Computed values

| formula | space group | case | theory | result |
|---|---|---|---|---|
| As1 Ga7 P2 Sb4 | R3m | - | r2SCAN | lattice constant a 4.158 Å; lattice constant c 71.38 Å |
| Al3 As2 P1 | I-4m2 | substitutional Zn on the Al site (next to 2 As and 2 P), 1 out of 15 | r2SCAN | lattice constant a 3.966 Å; lattice constant c 16.79 Å; mean distance from the doped site to its 4 nearest neighbours 2.422 Å; change in volume per atom -0.104 % |
| BaSrZn2 | R3m | La substituting for Ba, 1 in 7 | PBEsol | lattice constant a 4.512 Å; lattice constant c 23.48 Å; mean distance from the doped site to its 6 nearest neighbours 3.095 Å; change in volume per atom -1.438 % |
| WRuCu2Al6 | C2 | Fe substituting for Cu (14-fold site), 1 in 6 | r2SCAN | lattice constant a 4.267 Å; lattice constant b 15.04 Å; lattice constant c 4.339 Å; mean distance from the doped site to its 14 nearest neighbours 2.773 Å; change in volume per atom -0.457 % |